DFT results

Formula; Symmetry; System; Method; Remark; Result
Mo3Si; Pm-3n, No. 223; beryllium substitutional on molybdenum (BeMo), rich limits from the elemental reference phases or the onset of spontaneous vacancy formation, neglecting secondary compound phases; optB86b-vdW on r2SCAN geometries; not checked against measurements; "dissolution energy of Be from bulk Be (Mo-rich) 1.42 eV; dissolution energy of Be from bulk Be (Si-rich) 1.02 eV"
α-Al2O3; R-3c, No. 167; calcium–germanium complex (CaAl–GeAl), charge +2, spin 1, about C1 symmetry, nucleus: Al with 6 O at 1.80 to 2.15 Å, 5.86 Å from the atom with the most spin; r2SCAN on HSE06 geometries; the isotropic part lacks core polarization; "²⁷Al isotropic hyperfine coupling constant -9.38 MHz; ²⁷Al anisotropic hyperfine constant b (A∥ = a + 2b) 0.17 MHz"